Task: estimate the r²SCAN, for the best-conducting or the mean polarisation result for Ga₉Cu₂Y₃ in Immm, No. 71 (remark: above a zero of ε1 at 1.07 eV that is too damped to count).
Answer: lowest plasmon resonance energy (max-conductivity or avg. polarization) 14.48 eV